According to PBEsol, Fe substituting for Ir in SrCa2LaIr [P2/m] (1 in 6) has a ΔE_sub of 2.34 eV.
At the rev-vdW-DF2 level, a Br_Se center (site 3 of 4) in W₃MoS₂Se₄Te₂ [P3m1] (1 in 12) shows a ΔE_sub of 1.23 eV.
According to PBEsol, an Au_Zn center in ZnIn₂SnAs₄ [I4̄2m] (1 in 4) has a ΔE_sub of 0.96 eV.
At the AM05+SOC level, a Sr_La center in MgLaRhGe₂ [I4̄m2] (1 in 5) (remark: doubtful: it includes the strain energy of another functional's geometry) shows a ΔE_sub of 1.16 eV.